Simulation summary

Compound  Symmetry  Case  Theory  Volume [Å³ per atom]
Ag1 Cl4 Cu3  I-42m  biaxially strained by -1.6% in the (001) plane  r2SCAN+D4  20.5
Cd1 Hf1 N2  R-3m  -  r2SCAN+SOC  12.7